Calculated properties

Compound, Symmetry, Case, Method, Result
1T-PdTe2 (11-20) surface, -, t_film = 8.1 Å, r2SCAN, work function 4.73 eV
TiCuAl3, P3m1, "(11-20) surface, 8.3 Å film", PBEsol, density of states N(E) averaged over approximately EF ± 0.2 eV 0.774 states/eV per atom